Computed values

Within r2SCAN+rVV10, one Zn atom on free-standing monolayer h-BN with a single B vacancy whose 3 rim atoms are replaced by O (as-landed position, N_sheet = 71 with PBC) is found to have an ε_HOMO relative to E_vac on the atom's side of -5.73 eV and an energy of the lowest unoccupied state referenced to the atom-side vacuum level of -0.99 eV.